DFT results

DFT-r2SCAN run on orthorhombic Zn₄AuRh in #71 finished: width of the hyperbolic region = 0.46 eV, mean interband ε″ (800–2500 nm) = 40
r²SCAN+rVV10 run on orthorhombic YSe₃ in #63 finished: width of the hyperbolic region = 2.41 eV, mean interband ε″ (800–2500 nm) = 14
DFT-r2SCAN run on ScRu2Si in P4/mmm finished: width of the hyperbolic region = 0.00 eV, mean interband ε″ (800–2500 nm) = 8.0
DFT-r2SCAN run on rhombohedral Au₂AgPtCa₄ in #166 finished: width of the hyperbolic region = 0.00 eV, mean interband ε″ (800–2500 nm) = 9.7
DFT-r2SCAN run on tetragonal Zn₄Ca₅Ge in #123 finished: width of the hyperbolic region = 0.00 eV, mean interband ε″ (800–2500 nm) = 20
DFT-r2SCAN run on orthorhombic IrY₄Ge₃ in #25 finished: width of the hyperbolic region = 0.00 eV, mean interband ε″ (800–2500 nm) = 33
DFT-r2SCAN run on orthorhombic Ni₄La₃Ca₃ in #38 finished: width of the hyperbolic region = 0.00 eV, mean interband ε″ (800–2500 nm) = 40
DFT-r2SCAN run on Y2Pd3CuSi4 in P-4m2 finished: width of the hyperbolic region = 0.00 eV, mean interband ε″ (800–2500 nm) = 27
DFT-r2SCAN run on orthorhombic GaZn₅Ca₆ in #65 finished: width of the hyperbolic region = 0.00 eV, mean interband ε″ (800–2500 nm) = 17
DFT-r2SCAN run on tetragonal InCu₂Tm₂ in #127 finished: width of the hyperbolic region = 0.00 eV, mean interband ε″ (800–2500 nm) = 31
DFT-r2SCAN run on trigonal Zn₂RuZr₃ in #164 finished: width of the hyperbolic region = 0.00 eV, mean interband ε″ (800–2500 nm) = 43
DFT-r2SCAN run on IrPt2Zn6 in C2/m finished: width of the hyperbolic region = 0.00 eV, mean interband ε″ (800–2500 nm) = 36
DFT-r2SCAN run on Y2Mg3Rh2 in C2/m finished: width of the hyperbolic region = 0.00 eV, mean interband ε″ (800–2500 nm) = 37
DFT-r2SCAN run on orthorhombic Ag₃PdY₂ in #25 finished: width of the hyperbolic region = 0.00 eV, mean interband ε″ (800–2500 nm) = 35
DFT-r2SCAN run on SrIr3Si2 in Imma finished: width of the hyperbolic region = 0.00 eV, mean interband ε″ (800–2500 nm) = 26
DFT-r2SCAN run on CaIr2Ga2 in I4/mmm finished: width of the hyperbolic region = 0.00 eV, mean interband ε″ (800–2500 nm) = 29
r²SCAN+rVV10 run on rhombohedral RhSr₂P in #160 finished: width of the hyperbolic region = 0.74 eV, mean interband ε″ (800–2500 nm) = 20
DFT-r2SCAN run on tetragonal Sn₄Pd₃MgLa₂ in #115 finished: width of the hyperbolic region = 0.00 eV, mean interband ε″ (800–2500 nm) = 23
DFT-r2SCAN run on orthorhombic CuPd₂Ba₂ in #71 finished: width of the hyperbolic region = 0.00 eV, mean interband ε″ (800–2500 nm) = 20
DFT-r2SCAN run on tetragonal AuRhSc₂ in #123 finished: width of the hyperbolic region = 0.00 eV, mean interband ε″ (800–2500 nm) = 16
DFT-r2SCAN run on CuPd2Te4 in C2/m finished: width of the hyperbolic region = 0.00 eV, mean interband ε″ (800–2500 nm) = 48
DFT-r2SCAN run on Ta2Nb10RhAu3 in Pmmm finished: width of the hyperbolic region = 0.00 eV, mean interband ε″ (800–2500 nm) = 69
DFT-r2SCAN run on rhombohedral Ga₄Ru₂NiY in #166 finished: width of the hyperbolic region = 0.00 eV, mean interband ε″ (800–2500 nm) = 33
DFT-r2SCAN run on BaLaZn4 in P6/mmm finished: width of the hyperbolic region = 0.00 eV, mean interband ε″ (800–2500 nm) = 32